Computed values

CHFClI by r2SCAN-D4 => lattice energy of the crystal (U_L) 44.9 kJ mol⁻¹, molar volume V/n 63.6 cm³/mol, density ρ 3.06 g/cm³